First-principles data

- Ga-substituted wurtzite Al$_{0.67}$Sc$_{0.33}$N (16.7% cation-site substitution), (0001) film at -1% biaxial strain, one quasi-random Al24Sc16Ga8N48 cell: GGA-PBEsol (remark: not checked against measurements) a-axis lattice constant 3.241 Å, c-axis lattice constant 5.102 Å
- wurtzite-structure Zn$_{0.67}$Mg$_{0.33}$O with 2.08% cation-site occupancy by titanium and 2.08% charge-compensating metal-site vacancies, stress-free, one quasi-random Zn30Mg16TiO48 cell: GGA-PBEsol (remark: not checked against measurements) a-axis lattice constant 3.256 Å, c-axis lattice constant 5.164 Å
- CaTiO$_{3}$ (perovskite, 8 f.u. cell, 1 Y in place of Ca, 1 Al in place of Ti), one quasi-random cell, stress-free, space group P1, pseudocubic axes a ≤ b ≤ c: DFT-LDA (remark: not checked against measurements) a-axis lattice constant 3.744 Å, length of lattice vector b 3.757 Å, c lattice parameter 3.766 Å, volume per formula unit 52.95 Å^3, mean octahedron–anion–octahedron bond angle 152.7 degrees, largest deviation of α, β or γ from 90° 1.3 degrees
- Ga$_{0.75}$Sc$_{0.25}$N in the NaCl (B1) structure containing 2.08% lutetium on the metal sites, stress-free, one quasi-random Ga35Sc12LuN48 cell: r2SCAN+rVV10 (remark: not checked against measurements) a-axis lattice constant 4.303 Å